First-principles data

| crystal | symmetry | case | method | result |
|---|---|---|---|---|
| NaAgPbSe2 | P2/c | - | DFT-HSE06 | cell volume per atom 28.1 Å3/atom |
| Ba2Sr2P2O | I4/mmm | (100) surface, 9.6 Å film | DFT (LDA) | ionisation energy 2.46 eV |
| VHf2NbC4 | C2/m | (010) surface, 6.3 Å film | optB88-vdW | work function φ 3.89 eV |
| Ta6VFe | I4/mmm | neutral Fe vacancy, 32-atom cell | DFT-r2SCAN | density of states N(E) averaged over approximately EF ± 0.4 eV 1.053 states/eV per atom |